## Ga2AlInO4 [R-3m], 1 + 1 superlattice
LDA results
average DOS within approximately ±0.4 eV of the Fermi level: 0.078 states/eV per atom

## FeCoZnSi [No. 123], m/n superlattice, m = 1, n = 1
MS1 results
average DOS within approximately ±0.4 eV of the Fermi level: 0.510 states/eV per atom

## Y₁₀CP [No. 166], m/n superlattice, m = 2, n = 2
r2SCAN+D3(BJ)-ATM results
average DOS within approximately ±0.4 eV of the Fermi level: 1.206 states/eV per atom

## PdPt2NiSiGe [P3m1], 3 + 3 superlattice
GGA-PBEsol results
average DOS within approximately ±0.4 eV of the Fermi level: 0.334 states/eV per atom

## In2S [R-3m]
BEEF-vdW results
average DOS within approximately ±0.4 eV of the Fermi level: 0.325 states/eV per atom

## CdHgRu4P2 [Amm2], 1 + 1 superlattice
LDA results
average DOS within approximately ±0.4 eV of the Fermi level: 0.690 states/eV per atom

## VCrN [No. 162], m/n superlattice, m = 2, n = 2
TASK results
average DOS within approximately ±0.4 eV of the Fermi level: 0.843 states/eV per atom

## Fe3CuBi2Sb2Te4 [P1], 2 + 2 superlattice
r²SCAN results
remark: not the ground state
average DOS within approximately ±0.4 eV of the Fermi level: 0.440 states/eV per atom
spin polarization around the Fermi energy: -69.40 %
maximum site-projected spin moment: 2.958 μB

## zinc-blende CoN
LDA results
average DOS within approximately ±0.4 eV of the Fermi level: 0.711 states/eV per atom

## HfTiW₄N₂ [No. 11], m/n superlattice, m = 2, n = 2
HSE06 results
average DOS within approximately ±0.4 eV of the Fermi level: 0.436 states/eV per atom

## TiCoRhSi [No. 65], m/n superlattice, m = 2, n = 2
GGA-PBEsol results
average DOS within approximately ±0.4 eV of the Fermi level: 0.652 states/eV per atom

## HfFeZn₂Ag₂ [No. 44], m/n superlattice, m = 1, n = 1
AM05 results
average DOS within approximately ±0.4 eV of the Fermi level: 0.794 states/eV per atom
spin polarization around the Fermi energy: -68.67 %
maximum site-projected spin moment: 2.438 μB